CdO, sheet
functional: DFT-PBEsol
min. optical phonon freq. at Γ (imag. as negative): 73.05 1/cm

Zr4SiC (Imma)
functional: PET-OMAD-S (machine-learned potential)
VRH shear modulus G: 32.43 GPa
Young's modulus (Voigt–Reuss–Hill average): 85.84 GPa
Hill-averaged Poisson ratio: 0.324
longitudinal sound velocity vl (polycrystalline): 4.661 km/s
vt (polycrystal): 2.380 km/s
Debye characteristic temperature from elastic data: 294.6 K

α-quartz-type FePO4, (11-20) biaxial strain, ε = -0.5%
functional: PET-OMat-S (machine-learned potential)
remark: not the ground state
total energy per atom referenced to zero strain: 0.118 meV atom⁻¹
average in-plane stress (σxx + σyy)/2 (tensile > 0): -0.272 GPa

CdMgPI (P3m1), under biaxial strain of +1% in the (0001) plane, other dimensions fixed
functional: PBEsol+D3(BJ)
computed band-gap energy: 0.58 eV